Simulation summary

1. amorphous SiO₂ slab terminated with OH at an areal density of 4.1 nm⁻², etch step (*O)SiF3 + HCl(g) + NH3(g) → *OH + NH3(g) + SiClF3(g) (HCl breaking the last Si-O back bond, with NH3 as the proton's relay; once the site has reacted with 2 HF), initial d(Si-F) = 1.56, 1.57, 1.57 Å and d(Si-O) = 1.60 Å at the reacting Si, 1.60 Å bond broken, cell area 1.45 nm²: RPBE//r²SCAN+rVV10 (remark: r2SCAN+rVV10 missed its lab check on barriers; a barrierless path may exist; a higher saddle may lie on the way; a proton is already shared or passed in the adsorbed state; one patch of a glass that a learned potential made; one site of one small amorphous model; the saddle covers only a later part of the step; the surface is metastable, as it has a lower form) activation barrier (from the adsorbed state) 1.06 eV, overall barrier (largest rise from any state to a later one, desorption included) 1.06 eV
2. otherwise H-covered Ge(001)-2×1, reaction GeH3CH3(g) → GeH2CH3* + H* (dissociative adsorption) at the two atoms of one dimer (bare Ge and bare Ge), 2.56 nm² cell: HSE06-D3(BJ)//r²SCAN+rVV10 (remark: r2SCAN+rVV10 missed its lab check on barriers) activation barrier (from the adsorbed state) 0.66 eV, transition-state energy (relative to the separated reactants) 0.01 eV, reverse barrier 2.00 eV, overall barrier (largest rise from any state to a later one) 0.66 eV
3. NH₂/NH-terminated β-Si₃N₄(0001) (6.0 NH₂/nm², 6.0 NH/nm²), etch step (*N)2(*NH)HfF + HF(g) → (*N)2HfF2···*NH2 (HF adding across the Hf-N back bond (to *NH); Hf in place of the reacting Si atom; the site also has a dative bond to *NH), supercell cross-section 1.50 nm²: HSE06-D3(BJ)//r²SCAN+rVV10 with a ωB97M-V cluster correction (remark: r2SCAN+rVV10 missed its lab check on barriers) activation barrier (from the start of the path) 0.64 eV, transition-state energy (relative to the separated reactants) -0.06 eV, reverse barrier 1.59 eV, overall barrier (largest rise from any state to a later one) 0.64 eV